Formula, Space group, observed, Method, Result
ZrMoGe, Pnma, -, DFT (LDA), density of states within about 0.4 eV of the Fermi level 0.489 states/eV per atom
PtS, P4_2/m, PtS (P42/mmc): optical gap 0.8 eV (298 K), hybrid DFT (HSE06), calculated band gap 1.3 eV